First-principles data

Compound, Symmetry, Method, Average volume per atom [Å3/atom]
Na2CdSnS4, I-4, MACE-MPA-0 (machine-learned potential), 27.7
CaLaNiCu, Amm2, HSE12s, 24.1